- LuCoSn in Pnma, No. 62, Mössbauer hyperfine parameters of 119Sn: r2SCAN isomer shift (IS) at the Sn site relative to CaSnO₃ or SnO₂ 1.58 mm/s, Sn quadrupole splitting -0.54 mm/s, electric field gradient Vzz at Sn 6.37 ×10²¹ V/m², asymmetry parameter of the electric field gradient at Sn 0.41
- AgGaSnSe₄ in I4̄, No. 82, Mössbauer hyperfine parameters of 119Sn: r2SCAN+rVV10 isomer shift (IS) at the Sn site relative to CaSnO₃ or SnO₂ 1.66 mm/s, Sn quadrupole splitting 0.18 mm/s, electric field gradient Vzz at Sn -2.11 ×10²¹ V/m², asymmetry parameter of the electric field gradient at Sn 0.00
- ZrFe₄Sn in F4̄3m, No. 216, Mössbauer hyperfine parameters of 119Sn: r2SCAN isomer shift (IS) at the Sn site relative to CaSnO₃ or SnO₂ 1.35 mm/s, Sn quadrupole splitting 0.00 mm/s
- normal spinel magnesium orthostannate, Mössbauer hyperfine parameters of 119Sn: r2SCAN isomer shift (IS) at the Sn site relative to CaSnO₃ or SnO₂ 0.50 mm/s, Sn quadrupole splitting 0.00 mm/s